We ran PBEsol ΔSCF on r2SCAN+rVV10 geometries on a Cl atom (bonded to Mo; one of 2 alike) of intact adsorbed MoOCl4 on hydroxylated monoclinic HfO₂ (-111) facet with 2.3 terminal OH and 2.3 μ-OH groups per nm² (at a coverage of 0.76/nm²) (remark: not checked against measurements; partly dissociated, with a bond stretched by over 18%; a bond of the surface opens; less sure, as electrons probably drifted into a level that the hole pulls down) and found that its ΔE_B(Cl 2p3/2) relative to Mo-bonded Cl in MoOCl₄ gas is -2.22 eV.

When a Cl atom (bonded to Hf, and to 2 Ru of the surface; one of 2 alike) of intact adsorbed HfCp2Cl2 on uncovered (0001) face of ruthenium (at a coverage of 0.99/nm²) is calculated with r2SCAN ΔSCF on r2SCAN+rVV10 geometries (remark: not checked against measurements; at best metastable, as a reacted form is lower), the core-level Cl 2p3/2 binding-energy shift (relative to Cl bonded to Hf in gaseous HfCp2Cl2, after adding the adsorbate-free surface's work function) is 0.08 eV, the initial-state part of the Cl 2p3/2 shift (relative to Cl bonded to Hf in gaseous HfCp2Cl2, after adding the adsorbate-free surface's work function) is 2.78 eV and the final-state (screening) part of the Cl 2p3/2 shift (relative to Cl bonded to Hf in gaseous HfCp2Cl2, after adding the adsorbate-free surface's work function) is -2.70 eV.